CaMg<sub>2</sub>Au<sub>2</sub> in #139 by GGA-PBEsol -> C<sub>33</sub> 116.9 GPa, C<sub>44</sub> 18.74 GPa, Hill-averaged Poisson ratio 0.361, isotropic aggregate V<sub>P</sub> 3.451 km s⁻¹, v<sub>t</sub> (polycrystal) 1.608 km s⁻¹, Debye temperature derived from elastic moduli 192.7 K
Sc<sub>2</sub>As in #129 by GGA-PBEsol -> C<sub>33</sub> 218.2 GPa, C<sub>44</sub> 58.74 GPa, Drude plasma energy ħω_p averaged over directions 3.081 eV, ab-plane unscreened plasma frequency 3.651 eV, c-axis Drude plasma frequency 1.349 eV, directionally averaged resistivity–mean free path product 16.46 10⁻¹⁶ Ω m²
HfTa4NbC6 in P3m1 by GGA-PBEsol -> C<sub>33</sub> 574.1 GPa, C<sub>44</sub> 263.8 GPa, Hill-averaged Poisson ratio 0.216, isotropic aggregate V<sub>P</sub> 6.874 km s⁻¹, v<sub>t</sub> (polycrystal) 4.138 km s⁻¹, Debye temperature derived from elastic moduli 609.9 K
BaCa<sub>2</sub>LaIr in #123 by GGA-PBEsol -> C<sub>33</sub> 103.4 GPa, C<sub>44</sub> 16.00 GPa, Drude plasma energy ħω_p averaged over directions 2.923 eV, ab-plane unscreened plasma frequency 3.028 eV, c-axis Drude plasma frequency 2.700 eV, directionally averaged resistivity–mean free path product 23.04 10⁻¹⁶ Ω m²
K<sub>4</sub>Na<sub>2</sub>AsSb in #187 by GGA-PBEsol -> C<sub>33</sub> 29.00 GPa, C<sub>44</sub> 8.67 GPa, Hill-averaged Poisson ratio 0.238, isotropic aggregate V<sub>P</sub> 3.503 km s⁻¹, v<sub>t</sub> (polycrystal) 2.055 km s⁻¹, Debye temperature derived from elastic moduli 208.8 K
TaW<sub>2</sub>Ru<sub>2</sub> in #139 by GGA-PBEsol -> C<sub>33</sub> 283.0 GPa, C<sub>44</sub> 93.60 GPa, Drude plasma energy ħω_p averaged over directions 4.192 eV, ab-plane unscreened plasma frequency 4.674 eV, c-axis Drude plasma frequency 3.005 eV, directionally averaged resistivity–mean free path product 9.102 10⁻¹⁶ Ω m²
TiMo<sub>2</sub>Sb in #131 by GGA-PBEsol -> C<sub>33</sub> 353.2 GPa, C<sub>44</sub> 91.45 GPa, Hill-averaged Poisson ratio 0.284, isotropic aggregate V<sub>P</sub> 6.100 km s⁻¹, v<sub>t</sub> (polycrystal) 3.349 km s⁻¹, Debye temperature derived from elastic moduli 438.8 K
Hf<sub>3</sub>ZrTi<sub>2</sub>N<sub>6</sub> in #187 by GGA-PBEsol -> C<sub>33</sub> 585.1 GPa, C<sub>44</sub> 108.5 GPa, Hill-averaged Poisson ratio 0.262, isotropic aggregate V<sub>P</sub> 6.837 km s⁻¹, v<sub>t</sub> (polycrystal) 3.882 km s⁻¹, Debye temperature derived from elastic moduli 581.2 K
Ti<sub>2</sub>RhPtGe<sub>2</sub> in #187 by GGA-PBEsol -> C<sub>33</sub> 242.6 GPa, C<sub>44</sub> 35.71 GPa, Hill-averaged Poisson ratio 0.361, isotropic aggregate V<sub>P</sub> 5.117 km s⁻¹, v<sub>t</sub> (polycrystal) 2.389 km s⁻¹, Debye temperature derived from elastic moduli 326.9 K
Ca<sub>2</sub>RhAuN in #123 by HSE -> C<sub>33</sub> 341.5 GPa, C<sub>44</sub> 33.21 GPa, Hill-averaged Poisson ratio 0.271, isotropic aggregate V<sub>P</sub> 4.615 km s⁻¹, v<sub>t</sub> (polycrystal) 2.589 km s⁻¹, Debye temperature derived from elastic moduli 320.9 K
Ba<sub>2</sub>Zn<sub>2</sub>SiPb in #187 by vdW-DF -> C<sub>33</sub> 47.54 GPa, C<sub>44</sub> 22.67 GPa, Hill-averaged Poisson ratio 0.225, isotropic aggregate V<sub>P</sub> 3.357 km s⁻¹, v<sub>t</sub> (polycrystal) 2.000 km s⁻¹, Debye temperature derived from elastic moduli 206.5 K
Ga<sub>2</sub>NAs in #160 by r²SCAN -> C<sub>33</sub> 229.2 GPa, C<sub>44</sub> 49.08 GPa, Hill-averaged Poisson ratio 0.287, Vickers hardness (empirical model) 7.578 GPa, isotropic aggregate V<sub>P</sub> 5.455 km s⁻¹, v<sub>t</sub> (polycrystal) 2.980 km s⁻¹
KNaMg<sub>2</sub>As<sub>2</sub> in #99 by GGA-PBEsol -> C<sub>33</sub> 44.96 GPa, C<sub>44</sub> 9.87 GPa, Hill-averaged Poisson ratio 0.276, isotropic aggregate V<sub>P</sub> 4.277 km s⁻¹, v<sub>t</sub> (polycrystal) 2.378 km s⁻¹, Debye temperature derived from elastic moduli 270.8 K
LaTi<sub>2</sub>Ir<sub>2</sub> in #139 by GGA-PBEsol -> C<sub>33</sub> 194.0 GPa, C<sub>44</sub> 28.16 GPa, Drude plasma energy ħω_p averaged over directions 3.465 eV, ab-plane unscreened plasma frequency 3.735 eV, c-axis Drude plasma frequency 2.848 eV, directionally averaged resistivity–mean free path product 13.72 10⁻¹⁶ Ω m²
Ba<sub>5</sub>In in #123 by GGA-PBEsol -> C<sub>33</sub> 12.00 GPa, C<sub>44</sub> 9.32 GPa, Hill-averaged Poisson ratio 0.228, isotropic aggregate V<sub>P</sub> 2.124 km s⁻¹, v<sub>t</sub> (polycrystal) 1.261 km s⁻¹, Debye temperature derived from elastic moduli 112.1 K
LaCd<sub>2</sub>HgSi in #107 by GGA-PBEsol -> C<sub>33</sub> 123.8 GPa, C<sub>44</sub> 49.57 GPa, Hill-averaged Poisson ratio 0.272, isotropic aggregate V<sub>P</sub> 3.889 km s⁻¹, v<sub>t</sub> (polycrystal) 2.177 km s⁻¹, Debye temperature derived from elastic moduli 255.3 K
Ti<sub>2</sub>Pt<sub>2</sub>Ag<sub>2</sub>InAl in #115 by GGA-PBEsol -> C<sub>33</sub> 174.5 GPa, C<sub>44</sub> 76.26 GPa, Hill-averaged Poisson ratio 0.392, isotropic aggregate V<sub>P</sub> 4.392 km s⁻¹, v<sub>t</sub> (polycrystal) 1.855 km s⁻¹, Debye temperature derived from elastic moduli 247.3 K
Zr3VP4 in P3m1 by r²SCAN -> C<sub>33</sub> 267.8 GPa, C<sub>44</sub> 127.1 GPa, Hill-averaged Poisson ratio 0.245, isotropic aggregate V<sub>P</sub> 7.036 km s⁻¹, v<sub>t</sub> (polycrystal) 4.088 km s⁻¹, Debye temperature derived from elastic moduli 520.7 K
Ag<sub>2</sub>LiRhH<sub>6</sub> in #164 by DFT-LDA -> C<sub>33</sub> 61.91 GPa, C<sub>44</sub> 3.49 GPa, largest normal-mode wavenumber at the simulation cell's Brillouin-zone center 1806 cm-1, Hill-averaged Poisson ratio 0.428, isotropic aggregate V<sub>P</sub> 3.359 km s⁻¹, v<sub>t</sub> (polycrystal) 1.194 km s⁻¹
Zr<sub>4</sub>CdGa in #97 by GGA-PBEsol -> C<sub>33</sub> 134.0 GPa, C<sub>44</sub> 52.39 GPa, Hill-averaged Poisson ratio 0.337, isotropic aggregate V<sub>P</sub> 4.703 km s⁻¹, v<sub>t</sub> (polycrystal) 2.333 km s⁻¹, Debye temperature derived from elastic moduli 283.9 K
SiGe<sub>4</sub>C in #156 by GGA-PBEsol -> C<sub>33</sub> 206.1 GPa, C<sub>44</sub> 52.74 GPa, Hill-averaged Poisson ratio 0.242, Vickers hardness (empirical model) 8.237 GPa, isotropic aggregate V<sub>P</sub> 5.716 km s⁻¹, v<sub>t</sub> (polycrystal) 3.334 km s⁻¹
Ti2HfC in P63/mmc by HSE -> C<sub>33</sub> 247.0 GPa, C<sub>44</sub> 65.39 GPa, Hill-averaged Poisson ratio 0.262, isotropic aggregate V<sub>P</sub> 5.704 km s⁻¹, v<sub>t</sub> (polycrystal) 3.241 km s⁻¹, Debye temperature derived from elastic moduli 432.6 K
YSc<sub>3</sub>C<sub>2</sub> in #166 by HSE -> C<sub>33</sub> 139.3 GPa, C<sub>44</sub> 29.93 GPa, largest normal-mode wavenumber at the simulation cell's Brillouin-zone center 574.8 cm-1, enthalpy of mixing ΔH<sub>mix</sub> from the R-3m end members Y<sub>2</sub>C and Sc<sub>2</sub>C 23.78 meV/atom, Hill-averaged Poisson ratio 0.242, isotropic aggregate V<sub>P</sub> 6.519 km s⁻¹
ScZrNi<sub>4</sub>Al<sub>2</sub> in #187 by GGA-PBEsol -> C<sub>33</sub> 208.5 GPa, C<sub>44</sub> 53.05 GPa, Hill-averaged Poisson ratio 0.332, isotropic aggregate V<sub>P</sub> 5.938 km s⁻¹, v<sub>t</sub> (polycrystal) 2.977 km s⁻¹, Debye temperature derived from elastic moduli 410.6 K
Ti<sub>3</sub>Fe<sub>2</sub>Ga<sub>3</sub> in #189 by GGA-PBEsol -> C<sub>33</sub> 249.7 GPa, C<sub>44</sub> 87.63 GPa, Hill-averaged Poisson ratio 0.273, isotropic aggregate V<sub>P</sub> 6.154 km s⁻¹, v<sub>t</sub> (polycrystal) 3.442 km s⁻¹, Debye temperature derived from elastic moduli 473.7 K
Mo<sub>2</sub>Ru<sub>3</sub>Al in #123 by HSE -> C<sub>33</sub> 384.3 GPa, C<sub>44</sub> 172.8 GPa, Hill-averaged Poisson ratio 0.301, isotropic aggregate V<sub>P</sub> 6.635 km s⁻¹, v<sub>t</sub> (polycrystal) 3.540 km s⁻¹, Debye temperature derived from elastic moduli 489.3 K
Pd<sub>5</sub>SbGe in #123 by GGA-PBEsol -> C<sub>33</sub> 229.8 GPa, C<sub>44</sub> 53.70 GPa, Hill-averaged Poisson ratio 0.365, isotropic aggregate V<sub>P</sub> 4.712 km s⁻¹, v<sub>t</sub> (polycrystal) 2.170 km s⁻¹, Debye temperature derived from elastic moduli 289.4 K
Co2TiSi2 in I4/mmm by GGA-PBEsol -> C<sub>33</sub> 361.3 GPa, C<sub>44</sub> 89.54 GPa, Drude plasma energy ħω_p averaged over directions 4.372 eV, ab-plane unscreened plasma frequency 3.672 eV, c-axis Drude plasma frequency 5.511 eV, directionally averaged resistivity–mean free path product 10.99 10⁻¹⁶ Ω m²
CaMgSb in #139 by GGA-PBEsol -> C<sub>33</sub> 98.25 GPa, C<sub>44</sub> 24.40 GPa, Hill-averaged Poisson ratio 0.226, isotropic aggregate V<sub>P</sub> 4.683 km s⁻¹, v<sub>t</sub> (polycrystal) 2.785 km s⁻¹, Debye temperature derived from elastic moduli 309.9 K
Rh2RuCuTi8 in I4/mmm by GGA-PBEsol -> C<sub>33</sub> 230.8 GPa, C<sub>44</sub> 99.55 GPa, Hill-averaged Poisson ratio 0.292, isotropic aggregate V<sub>P</sub> 6.268 km s⁻¹, v<sub>t</sub> (polycrystal) 3.399 km s⁻¹, Debye temperature derived from elastic moduli 459.8 K
LaInF<sub>6</sub> in #148 by GGA-PBEsol -> C<sub>33</sub> 41.01 GPa, C<sub>44</sub> 39.25 GPa, Hill-averaged Poisson ratio 0.149, isotropic aggregate V<sub>P</sub> 3.636 km s⁻¹, v<sub>t</sub> (polycrystal) 2.336 km s⁻¹, Debye temperature derived from elastic moduli 276.6 K
ZnSiO<sub>3</sub> in #161 by GGA-PBEsol -> C<sub>33</sub> 386.3 GPa, C<sub>44</sub> 127.5 GPa, largest normal-mode wavenumber at the simulation cell's Brillouin-zone center 811.6 cm-1, Hill-averaged Poisson ratio 0.255, isotropic aggregate V<sub>P</sub> 8.916 km s⁻¹, v<sub>t</sub> (polycrystal) 5.111 km s⁻¹